| Formula | System | Functional | Remark | Result |
|---|---|---|---|---|
| dried a-SiO2 with strained, exposed Si atoms and 1.4 free OH groups per nm² | C atom (bonded to H, N and C, and to Si of the surface) of intact adsorbed pyrrole, θ = 0.69 nm⁻² | r2SCAN+rVV10 | one small patch, and a learned potential made the glass; the surface is metastable, as it has a lower form | r(C-H) 1.09 Å; r(C-N) 1.43 Å; carbon–carbon bond length 1.44 Å; C–Si bond length to the surface 2.05 Å; vertical position with respect to the top non-H surface atom prior to adsorption 0.4 Å |
| P21/c phase of HfO2 | coherent with the (011) plane of the polar phase at -3% biaxial strain, in its own most stable orientation | HSE06 on r2SCAN+rVV10 geometries | not checked against measurements | total energy relative to the ferroelectric orthorhombic (Pca2_1) film -144.2 meV per formula unit |
| a-InZnO (In:Zn = 5:1) | In atom (bonded to 6 O; 3.72 Å from the defect) at interstitial H (charge -1; as H on metal; nearest metals In at 1.9 Å, In at 1.9 Å, Zn at 2.8 Å, Zn at 2.9 Å and In at 3.1 Å) | HSE06 on r2SCAN geometries | such values missed their lab check, which had only other elements; a learned potential made the glass; usually not the lowest form at this charge; includes a lasting rearrangement of the glass | ¹¹⁵In quadrupole coupling C_Q (eQV_zz/h) 203 MHz |
| Si (silicon) | Co_i–Al_Si center, charge 0, spin 1, about C3v symmetry, nucleus: Si with 4 Si at 2.35 to 2.36 Å, 4.53 Å from the atom with the most spin, mean of 3 alike | HSE06 | the isotropic part lacks core polarization | ²⁹Si isotropic hyperfine coupling constant -3.62 MHz; ²⁹Si dipolar hyperfine coupling T (A∥ = a_iso + 2T) -0.42 MHz |
| InGaZnO4 in the amorphous phase | O atom (bonded to 1 In, 1 Ga and 2 Zn; 2.50 Å from the defect) at an O vacancy holding one H (charge +1; as H on metal; the missing O was bonded to 3 In and 1 Zn; nearest metals Zn at 2.1 Å, In at 2.1 Å, In at 2.6 Å, In at 2.8 Å and Ga at 3.0 Å) | HSE06 on r2SCAN geometries | such values missed their lab check; a learned potential made the glass; the structure isn't a minimum in HSE06; the sign means little, as η is near 1 | ¹⁷O quadrupole coupling C_Q (eQV_zz/h) 2.89 MHz |
| clean (110) facet of W | reaction MoCl5 → MoCl4* + Cl* at a full inhibitor layer of pyrrole (bound by pyrrole → C4H4N* + ½ H2; 4.7 per nm²), surface cell area 1.48 nm² | optB88-vdW//r2SCAN+rVV10 | not checked against measurements; from a constrained structure, not a true saddle; the adsorbed precursor is ionized, so this holds only at about one per cell; the top may be a constrained point on the way into the layer | activation energy E_a referenced to the adsorbed state 1.63 eV |
| zircon-type hafnium orthosilicate | V_Hf defect, q = -4 | r2SCAN | such values missed their lab check; the frozen core may make Si's shifts 10 to 20% too large | average change in silicon 2p binding energy from its perfect-crystal value for 2 atoms 3.0 Å from the defect center (initial-state approximation) -1.68 eV; average change in silicon 2p binding energy from its perfect-crystal value for 2 atoms 3.6 Å from the defect center (initial-state approximation) -1.52 eV |
| Ge(110) slab with H atoms on the remaining surface sites | cell's unreacted Ge-H bonds (9, held in place) around the step SiH3* → SiH* + H2(g) (at two bonded surface atoms (Ge-SiH3 and Ge-H)), 1.4 nm² surface cell | PBEsol Born charges | not checked against measurements; the product may have lower forms; rough, from few k-points | total IR int. of their str. modes (after step, out-of-plane E-field) 104 km/mol |
| gas-phase reaction Ti(nPr)4 → TiH(nPr)3 + propene | - | ωB97M(2)//ωB97M-V | not checked against measurements; the saddle lies below the separated products | single-step barrier height in enthalpy at 298 K 109.1 kJ mol⁻¹ |
| e + PdO(OH) → OH + PdO+ + 2e (dissociative ionization, gas phase) | - | ωB97M-V//ωB97X-D3(BJ) | not checked against measurements | E_th (thermochemical, 0 K) 11.43 eV |
| otherwise clean Si(001)-2×1, with one Ge atom in the nearest like top site that isn't bonded to the site | reaction PH2* → PH* + H* (decomposition of an adsorbed fragment; the group's H moves to a surface Si atom that is two bonds from its site, and its P atom bonds to a surface Ge atom that is two bonds from its site) at the two atoms of one dimer (Si-PH2 and Si-H), 2.36 nm² cell | r2SCAN+rVV10 | a bare dimer is flat rather than buckled in some state; its electronic state is in doubt | d(H-Si) of the new bond, product 1.49 Å; d(P-Ge) of the new bond, product 2.48 Å |
| single Pt adatom on free-standing monolayer h-BN with an H-terminated six-atom ring vacancy (6 rim atoms, one H each) | - | r2SCAN+rVV10 | this method missed its lab check; a lower state that displaces an atom of the sheet isn't counted | adsorption energy at the most stable site, relative to the isolated atom (positive = bound) 1.89 eV; ΔE at the most stable site vs. bulk Pt 4.22 eV; most favourable site energy, adatom on the perfect sheet taken as zero -0.19 eV |
| clean (110) facet of Mo | reaction AlEt3 → AlEt2* + Et* (AlEt3 = triethylaluminium) at a full inhibitor layer of butanethiol (bound by BuSH → C4H9S* + ½ H2; 5.9 per nm²), 1.54 nm² periodic slab, gas held at 10 Pa | transition-state theory on optB88-vdW//r2SCAN+rVV10 | not checked against measurements; a higher saddle may lie on the way; an unconfirmed saddle; the inhibitors move aside, over an unknown barrier; the product can fall back, so it assumes a further step that takes 1 s; with estimated vibrations | log10 of the site-normalised net rate (s⁻¹) at 150 °C, parallel reactions not considered -39.8; log10 of the site-normalised net rate (s⁻¹) at 250 °C, parallel reactions not considered -35.1; log10 of the site-normalised net rate (s⁻¹) at 350 °C, parallel reactions not considered -31.9 |
| CH3NC(CH3)NCH2 adsorbed on Al/Rh-terminated RhAl(110) | - | r2SCAN+rVV10//rev-vdW-DF2 | the same calculation in rev-vdW-DF2 missed its lab check on binding energies | harmonic free energy of adsorption at 10 Pa and 200 °C -1.35 eV; harmonic free energy of adsorption at 10 Pa and 300 °C -1.05 eV; harmonic free energy of adsorption at 10 Pa and 400 °C -0.75 eV |
| bare Ru(0001) | reaction RuO4 → RuO3* + O* at a full inhibitor layer of HCOOH (bound by HCOOH → CHO2* + ½ H2; 7.6 per nm²), 1.57 nm² cell | r2SCAN+rVV10 | other bonds change too | smaller reactive Ru-O separation at the transition state 2.08 Å; max of the two reacting Ru-O distances at the TS 2.17 Å |
| gaseous RuH2⁻ | quartet, anion of: ruthenium dihydride | ωB97X-D3(BJ) | - | ruthenium–hydrogen distance (centre to ligand) 1.786 Å; bond angle ∠(H–Ru–H) 177 degrees |